Calculated properties

La2Na2Se3S (space group Cm) | DFT-r2SCAN (remark: doubtful) | directionally averaged hole effective mass (harmonic mean): 1.426 m_0